TiNbRu4Al2 (R-3m), Sn atom occupying an Al lattice site (Sn_Al), sublattice concentration 1/8 by GGA-PBE (remark: doubtful) => DOS within ~0.4 eV of E_F 0.378 states/eV per atom
NaAgCo2O4 (C2/m), (010) surface plane, 5.7 Å thick layer by HSE (remark: doubtful: the step to a band edge, which was taken from another method's bands, may not hold here) => computed smallest valence-to-conduction band gap at the same k-point 2.573 eV
RuAl2 (I4/mmm), neutral Ru vacancy, 27-atom cell, Ru-rich by PET-OMat-S (machine-learned potential) => energy of formation 3.0 eV
AuCuAl2 (P21/m), (001) surface plane, 6.3 Å thick layer by GGA-PBEsol => avg. NN distance r_NN 2.467 angstrom, vertical distance between the film's topmost and bottommost nuclei 5.448 angstrom, closest atom–atom distance 2.417 angstrom
LiBiSeTe (Pmn21), (100) surface plane, 4.5 Å thick layer by GGA-PBEsol => computed E_gap 1.2 eV
diamond cubic Si (Fd-3m), (001) surface, 5.4 Å film, hydrogen-capped by r²SCAN => ionization energy 5.6 eV
bismuth oxytelluride, (101) slab, film thickness ~8 Å, plane indexed on the ordered lattice, As replacing the outermost Bi atoms by r²SCAN+D3(BJ) => ionization energy 5.5 eV
ordered Cs0.25Rb0.25K0.5NbO3 (I4/mmm) by GGA-PBEsol => computed E_gap 1.5 eV
ordered In3Te3.5Se0.5 (Pm), pair arrangement: intermediate by r²SCAN+D3(BJ) => DOS within ~0.4 eV of E_F 0.220 states/eV per atom, binding energy E_b of the defect pair (negative for attraction) 0.024 eV
Co2ZrSi2 (I4/mmm), neutral Co vacancy, 25-atom cell by GGA-PBE => DOS within ~0.4 eV of E_F 0.581 states/eV per atom
Ga3PSb2 (Imm2), (100) surface plane, 6.2 Å thick layer by LDA => ionization energy 5.0 eV
Cu3AgSO (R3m) by r²SCAN => hole conductivity effective mass (directional harmonic mean) 0.685 mₑ, G_H 9.73 GPa, E_Hill 27.71 GPa, maximum phonon frequency at Γ (simulation cell) 571.1 cm^-1, Poisson's ratio (Voigt–Reuss–Hill average) 0.424, longitudinal sound speed in the polycrystalline material 3.559 km s⁻¹
CoFe, (001) slab, t_film ≈ 8 Å, surface ∥ parent {110}_cubic, outermost Fe → Cu by GGA-PBEsol => DOS within ~0.2 eV of E_F 0.795 states/eV per atom, spin polarisation near the Fermi level -53.49 %, largest single-site spin moment (m_max) 2.550 Bohr magnetons
Zr2Ag (I4/mmm), (001) surface plane, 11.9 Å thick layer by r²SCAN => work function φ 3.7 eV
SnPtS4 (C2/m), freestanding sheet, thickness of 3 layers by optB88-vdW => ionization energy 6.2 eV
SrIrP (P213), neutral Ir vacancy, 24-atom cell, from the pure elements by vdW-DF (remark: doubtful: it includes the strain energy of another functional's geometry) => energy of formation 1.5 eV
tantalum(V) oxide (Pbam) by LDA => computed E_gap 3.0 eV [lab value: Ta2O5 (phase not stated): band gap 4.0 eV (approximate)]
ordered Al0.75Ga0.25P (P-43m) by MS2 => ΔE_mix vs. F-43m GaP and F-43m AlP 0.340 meV per atom
magnesium germanium nitride (P3m1), (11-20) surface plane, 6.5 Å thick layer by HSE => ionization energy 5.9 eV
Pt2Si3 (P63/mmc), (0001) surface plane, 12.0 Å thick layer by GGA-PBE => work function φ 4.3 eV
Co2Pt3CuAl6 (Pmm2) by PET-OMat-S (machine-learned potential) => volume 14 A^3/atom
WMoO6 (P4/n), N substituting for O (next to 1 Mo), 1 in 24 by HSE (remark: doubtful: the cells may differ in a second way, such as a distortion that only some of them made, so their differences needn't come from the stated change) => computed largest energy gap near the Fermi level 0.481 eV, computed HOMO-LUMO gap 0.469 eV, total spin moment m_s of the cell 1 Bohr magnetons, largest single-site spin moment (m_max) 0.445 Bohr magnetons
CoPt2Ni (Pmmm) by GGA-PBE => DOS within ~0.2 eV of E_F 1.158 states/eV per atom, mean Fermi velocity ⟨v_F⟩ 3.186 10⁵ m/s, spin polarisation near the Fermi level -50.25 %, largest single-site spin moment (m_max) 1.894 Bohr magnetons
Sn2CGe (R3m), (11-20) surface plane, 4.0 Å thick layer by GGA-PBE => avg. NN distance r_NN 2.236 angstrom, vertical distance between the film's topmost and bottommost nuclei 3.299 angstrom, closest atom–atom distance 2.081 angstrom
Ba2SrTi3O9 (P3m1) by GGA-PBE => computed largest energy gap near the Fermi level 2.416 eV, computed HOMO-LUMO gap 2.416 eV
PtPdGeSi (Pmn21), (100) surface plane, 5.4 Å thick layer by r²SCAN+rVV10 => DOS within ~0.2 eV of E_F 0.460 states/eV per atom
FeCoNi (Imm2), (010) surface plane, 8.7 Å thick layer by LDA (remark: doubtful) => DOS within ~0.2 eV of E_F 1.300 states/eV per atom
strontium monotelluride, (110) slab, t ≈ 9 Å, outermost Sr atoms replaced with Pb by GGA-PBE => ionization energy 5.0 eV
gallium monophosphide, (110) surface plane, 5.8 Å thick layer by GGA-PBE => avg. NN distance r_NN 2.361 angstrom, vertical distance between the film's topmost and bottommost nuclei 4.312 angstrom, closest atom–atom distance 2.344 angstrom
ZrTaMo2Si8 (C222) by GGA-PBEsol => formation energy per atom -0.5 eV per atom
ZrWCS (P-6m2), Br atom occupying a S lattice site (Br_S) (next to 6 Zr), sublattice concentration 1/8 by GGA-PBE => DOS within ~0.4 eV of E_F 0.429 states/eV per atom
W6Mo (R-3), (11-20) surface, 11.9 Å film by MS2 => work function φ 4.5 eV